With r²SCAN, we obtain for Sn₃Ca₅Sr (P3m1) a heat of formation of -0.74 eV atom⁻¹. With r²SCAN, we obtain for Li3YCl6 (R3) a heat of formation of -2.29 eV atom⁻¹.